Formula  Case  Functional  Remark  Fixed-geometry 0 → -1 level above the valence-band edge of 4H-SiC [eV]  Lattice relaxation energy following the vertical 0 → -1 transition [eV]  Fixed-geometry -1 → 0 level above the valence-band edge of 4H-SiC [eV]  Lattice relaxation energy following the vertical -1 → 0 transition [eV]  ΔQ (0/-1) [amu^½ Å]
near-interface C vacancy at nitrided SiO2 on the polar faces of 4H-SiC  0.8 Å into the 4H-SiC from interface 2, the C face, (000-1), of 4H-SiC against nitrided SiO2, at a site bonded to 1 O + 3 Si  hybrid DFT (HSE06)  one site in one model; one charge is only metastable; this method missed its lab check  3.68  0.36  2.61  0.72  2.5